First-principles data

crystal & space group & functional & position of the reflectivity dip [nm] & reflectivity at the dip wavelength [%] \\
\hline
GaAg & Pmmn & r²SCAN & 490 & 73 \\
Sr3IrIn & Pmmn & r²SCAN & 550 & 44 \\
Sn$_{2}$IrLa & Cmcm & r²SCAN & 420 & 38 \\
FeIrAl2 & Fm-3m & r²SCAN & 490 & 40 \\
InCu$_{3}$S$_{4}$ & Pmn2$_{1}$ & r²SCAN & 630 & 4 \\
NbPd2Au2 & C2/m & r²SCAN & 520 & 53 \\
Ce2Rh6H & Fm-3m & r²SCAN & 510 & 37 \\
Al$_{2}$Sc$_{2}$Ge$_{2}$C & I4/mmm & r²SCAN & 440 & 47 \\
Ru3Al2Ge & Cmmm & r²SCAN & 640 & 23 \\
In$_{5}$Ag$_{3}$Ba$_{2}$ & P$\bar{4}$m2 & r²SCAN & 630 & 57 \\
GaRu$_{2}$Sc$_{2}$ & P4/mbm & r²SCAN & 420 & 53 \\
Y$_{6}$NSe$_{3}$S$_{2}$ & C2/m & r²SCAN & 410 & 14 \\